DFT results

Formula, Symmetry, Case, Functional, Remark, Mean outward shift of the defect site's first shell of neighbours [Å]
Al2In6N5P3, #8, "neutral In vacancy defect (site 6 of 6), 32-atom supercell", DFT (r2SCAN), doubtful: the result may have an error that comes from the set-up or the analysis, 0.265